Computed values

stibnite antimony trisulfide, Ru interstitial defect (Ru$_{i}$) by r2SCAN+rVV10 → distance between Ru and its nearest neighbor S in the +6 charge state 2.18 Å, distance between Ru and its nearest neighbor S in the +3 charge state 2.44 Å, distance between Ru and its nearest neighbor S in the +2 charge state 2.44 Å, distance between Ru and its nearest neighbor S in the -2 charge state 2.32 Å, distance between Ru and its nearest neighbor S in the -4 charge state 2.26 Å